DFT results

- H-covered AlN(0001) surface, reaction H2O(g) + H* → OH* + H2(g) (exchange with a surface group; the molecule's H atom bonds to the surface group's H atom, and the rest of the molecule stays on the surface) at a surface Al atom, H coverage of 3/4 monolayer, surface supercell of 1.00 nm²: HSE06-D3(BJ)//r2SCAN+rVV10 (remark: not checked against measurements) pre-reaction adsorption energy, negative when bound -2.13 eV, E(separated products) − E(separated reactants) -1.60 eV, reaction energy excluding product desorption (separated reactants to adsorbed products) -1.68 eV, product desorption energy 0.09 eV
- Li/Si co-doped zinc-blende GaN (2.08% Li and 4.17% Si, as fractions of cation sites), σ = 0, single SQS configuration, Ga45Si2LiN48: r2SCAN+rVV10 (remark: not checked against measurements) a-axis length 4.476 Å
- rock-salt magnesium oxide, oxygen vacancy next to titanium incorporated on the magnesium sublattice, charge -1, spin 3/2, about C4v symmetry, nucleus: O with 6 Mg at 2.09 to 2.13 Å, 4.5 Å from the atom with the most spin, mean of 4 alike: r2SCAN on HSE06 geometries (remark: in a test radical the isotropic part was over 25% off the all-electron value) ¹⁷O Fermi contact term 2.39 MHz, ¹⁷O anisotropic hfi parameter (A∥ − a)/2 0.17 MHz
- regular Si-Si bond with added N near the SiO2/Si(001) interface (model 3), in the silicon, 1.6 Å away from interface 1: HSE06 (remark: one site in one model; one charge is only metastable; the defect moves or rebonds away from this site; its rebonding leaves an atom further out short of a bond; this method missed its lab check) +1/0 CTL with respect to the VBM of Si 1.29 eV
- aminated m-HfO2(001) (3.8 μ-NH2 nm⁻², 3.8 μ-OH nm⁻²), O atom (bonded to C, and to Hf of the surface; accepting an H bond from O) of intact adsorbed acetylacetone (enol), adsorbate coverage of 0.95 per nm²: r2SCAN on r2SCAN+rVV10 geometries (remark: the surface is metastable, as it has a lower form; at best metastable, as a reacted form is lower) initial-state Bader charge of O (no core hole) -1.24 e, Bader charge on O in the core-hole state, including the charge of the hole -0.75 e, increase in the adsorbate's Bader electron population with the core hole (an overestimate of the charge transfer) 0.13
- Ge(100)-(2×1):H with one H per dimer atom, etch step (*Ge)2(*GeH)Ge(OH) + H2O(g) + NH3(g) → (*Ge)2Ge(OH)2 + *GeH2 + NH3(g) (H2O breaking the Ge-Ge dimer bond, with NH3 as the proton's relay), lateral cell size: 1.28 nm²: r2SCAN+rVV10 (remark: other bonds change too; the saddle covers only part of the step) ΔE_ZPE, adsorbed reactant to TS -0.13 eV, ΔE_ZPE of the transition state vs. separated reactants 0.03 eV
- RuCl2(CO)3* → RuCl(CO)3* + Cl* on Ru(0001) precovered with 3.9 CH3/nm², periodic surface cell of 1.02 square nanometres: RPBE//rev-vdW-DF2 (remark: it may split as it lands) forward activation barrier from the adsorbed reactant 0.16 eV
- low quartz (silica), interstitial hydrogen atom next to phosphorus incorporated on the silicon sublattice, μ_tot(q = +1) = 1 μB, μ_tot(q = 0) = 0 μB, q = +1 in a metastable atomic configuration: HISS (remark: one charge is never the lowest (negative U); other motions may carry the capture; one vibration describes it poorly; such barriers missed their lab check, and real ones can be far lower) Marcus barrier height for electron trapping at the defect with charge +1 0.32 eV